Calculated properties

HfTa2Si6 in C222, No. 21, neutral vacancy on the Ta sublattice (VTa), 36-atom supercell, referenced to the pure elements by r²SCAN → ΔEf 4.28 eV
B1 cesium iodide, (001) surface, 3.8 Å thick layer by HSE → computed energy gap 4.73 eV [experiment: bulk CsI (Pm-3m): band gap = 6.0 eV]
CdIn2Se4 (cadmium indium selenide) in I-42m, No. 121, (101) surface, 15.5 Å thick layer by GGA-PBEsol → surface energy per unit area 0.48 J/m^2
Si2CGe in Pmn21, No. 31 by RPBE → computed energy gap 0.00 eV
PtGe2 (platinum digermanide) in Pnnm, No. 58 by GGA-PBE → density of states within about 0.2 eV of the Fermi energy 0.351 states/eV per atom
LaAgOS in P4/nmm, (100) surface, 4.0 Å film by GGA-PBEsol → surface energy per unit area 0.80 J/m^2
Si2GeN4 in P21/m, S substituting for N (site 2 of 4), 1 in 16 by GGA-PBEsol → unit-cell edge length a 7.951 Å, b 3.020 Å, c-axis length 7.815 Å, mean dopant-site bond length (CN = 3) 2.215 Å, lattice volume change on a per-atom basis 4.960 %
Li2HfN2 in P-3m1, No. 164 by PW91 → computed Eg^dir 2.688 eV
Hg4CdSeTe4 in R3m, No. 160, (11-20) surface, 4.6 Å thick layer by GGA-PBEsol → mean nearest-neighbour distance 2.694 Å, extent of the slab's atomic coordinates along the surface normal 2.899 Å, smallest interatomic separation 2.576 Å
tetragonal germanium dioxide, neutral vacancy on the Ge sublattice (VGe), periodic cell with 48 atoms by GGA-PBEsol → mean outward NN displacement Δr around the defect 0.079 Å, largest displacement of a host atom 0.110 Å
Ga5PAs4 in Cm, No. 8, Ge atom occupying an As lattice site (GeAs) (site 1 of 2), on 1 of 12 sublattice sites by PET-OMat-S (machine-learned potential) → substitution energy E_sub 0.97 eV
SnS2 (tin disulfide) in Fd-3m, No. 227, (001) surface, 7.9 Å thick layer by GGA-PBE → surface energy per unit area 0.29 J/m^2
Mg4ZnO5 in Immm, No. 71, (010) surface, 6.3 Å thick layer by MACE-MPA-0 (machine-learned potential) → surface energy per unit area 0.78 J/m^2
FeNi2 in I4/mmm, No. 139, (100) surface, 5.0 Å thick layer by GGA-PBE → computed energy gap 0.00 eV
GaS (gallium(II) sulfide) in R-3m, No. 166, freestanding sheet, 2 layers thick by PBE+D3 → electron affinity 3.97 eV
HfZrN in Pmn21, No. 31, Ta atom occupying a Zr lattice site (TaZr), on 1 of 8 sublattice sites by r²SCAN → unit-cell edge length a 3.246 Å, b 5.491 Å, c-axis length 5.222 Å, mean dopant-site bond length (CN = 3) 2.199 Å, lattice volume change on a per-atom basis -1.373 %